Calculated properties

Formula, Space group, Case, Theory, Work function φ [eV], measured
monoclinic Hf2NbC2 (131), C2/c, -, r2SCAN meta-GGA, 3.75, -
orthorhombic MoRh2 (100), Cmcm, -, r2SCAN meta-GGA, 4.38, -
monoclinic BiTeSe4 (011), P2/m, -, r²SCAN+rVV10, 5.09, -
orthorhombic UMoC2 (102), Pnma, -, DFT (PBEsol), 3.09, -
tetragonal HfZr4C4 (001), I4/m, -, r2SCAN meta-GGA, 3.48, -
orthorhombic TmAlSi (001), Cmcm, -, r2SCAN meta-GGA, 4.09, -
rhombohedral Dy2SeS (10-14), R-3m, -, r2SCAN meta-GGA, 2.39, -
orthorhombic ScWB4 (041), Pbam, -, r2SCAN meta-GGA, 4.48, -
orthorhombic ZrCuSi (101), Pnma, -, r2SCAN meta-GGA, 3.46, -
orthorhombic MnFe6Co5 (131), Cmmm, -, r2SCAN meta-GGA, 4.22, -
orthorhombic Ti3GeN (130), Cmcm, -, r²SCAN+rVV10, 4.10, -
orthorhombic BaIrIn2 (112), Cmcm, -, r2SCAN meta-GGA, 3.24, -
orthorhombic Hf3V2Ga6 (011), Pmmn, -, r2SCAN meta-GGA, 4.29, -
hexagonal Mo2Ni3Si (10-10), P6_3/mmc, -, r2SCAN meta-GGA, 4.57, -
Cu3Ga, P63/mmc, (10-10) surface, r2SCAN meta-GGA, 4.60, -
Y3Ni2Al9, Immm, "(011) surface, no spin", r2SCAN meta-GGA, 4.07, -
cubic Mg (100), P4_132, -, r²SCAN+rVV10, 3.71, Mg (P63/mmc): work function 3.7 eV (photoelectric)
orthorhombic HfAu3 (021), Pmmn, -, r²SCAN+rVV10, 4.70, -
hexagonal Eu3H (30-31), P6_3/mcm, -, r2SCAN meta-GGA, 2.62, -
orthorhombic Sc7SbS5 (130), Cmcm, -, r2SCAN meta-GGA, 3.08, -
orthorhombic TaGa (010), Cmcm, -, r2SCAN meta-GGA, 4.77, -
Fe6AlGe, R-3m, (01-18) surface, r2SCAN meta-GGA, 4.71, -
Ti9C2N4, P-3c1, (01-14) surface, DFT (PBEsol), 3.04, -
orthorhombic Pd3Bi2As (100), Cmc2_1, -, r2SCAN meta-GGA, 4.08, -
cubic ScNi2Ga (210), Fm-3m, spin polarization neglected, r2SCAN meta-GGA, 3.78, -
monoclinic Mn8FeNi9Al18 (11-1), C2/m, -, r2SCAN meta-GGA, 4.74, -
tetragonal Tb2TiAl9 (112), P4/mmm, -, r2SCAN meta-GGA, 3.95, -
Pd4InSb, Pnma, (110) surface, r2SCAN meta-GGA, 4.53, -
tetragonal Ta5Sb4 (110), I4/m, -, r2SCAN meta-GGA, 4.04, -
Sc12Ni5Al, Immm, "(100) surface, no spin", r2SCAN meta-GGA, 2.94, -
Zr3Hg, Pm-3n, (111) surface, r2SCAN meta-GGA, 3.45, -
Th2MgGe2, P4/mbm, (211) surface, r2SCAN meta-GGA, 3.49, -